Computed values

InGaZnO4 quenched into the amorphous state at 3 K ps⁻¹, O atom (bonded to 2 In and 1 Zn; 3.74 Å from the defect) at an O vacancy holding two H (charge 0; as two H on metals; the missing O was bonded to 2 In and 1 Ga; nearest metals Ga at 1.9 Å, In at 2.0 Å, In at 2.5 Å, Zn at 3.1 Å and Ga at 3.4 Å) | DFT (r2SCAN) (remark: such values missed their lab check; a learned potential made the glass) | electric quadrupole coupling constant C_Q of the O-17 nucleus: 4.68 MHz | asymmetry parameter η of the electric field gradient tensor: 0.78